First-principles data

When Bi2Sn3Te6 in C2/m is calculated with r2SCAN+rVV10, the enthalpy of formation is -0.25 eV per atom.

When Cu3GeS4 in Pmn21 is calculated with r2SCAN+rVV10, the volumetric mass density is 4.58 g cm⁻³, the energy above the convex hull of competing phases is 8 meV atom⁻¹, the cohesive energy is 4.02 eV per atom and the density of states at the Fermi level is 0.50 per eV per atom.

When ZnBaO2 in Pbca is calculated with r2SCAN+rVV10, the enthalpy of formation is -2.23 eV per atom.

We ran r²SCAN on Li63Al8N8 in P3m1 and found that its enthalpy of formation is -0.30 eV per atom.

When AuBa2P in Fm-3m is calculated with r2SCAN+rVV10, the volume per atom is 29.9 Å3/atom.

When PbSc2O4 in Pnma is calculated with r2SCANh (remark: without LO-TO splitting), the top zone-centre optical mode is 637 cm⁻¹.

We ran r2SCAN+U on MoCs3O4 in P-1 and found that its rigidity modulus is 11 GPa and its Young's modulus E is 28 GPa.

When Al2O7Te2 in P-3m1 is calculated with HSE06, the computed E_gap is 5.18 eV.

When K2Cd2(SO4)3 in P213 is calculated with HSE06, the magnetization M is 0.00 μ_B/atom.

We ran r²SCAN on FeWN2 in P63/mmc and found that its enthalpy of formation is -0.33 eV per atom.

We ran HSE06 with spin-orbit coupling where it matters, over all directions on BaIn2P2 in P63/mmc (carriers: electrons) and found that its electron effective mass is 0.18 m_0.

We ran r²SCAN on CsSH in I4/m and found that its bulk modulus is 16 GPa.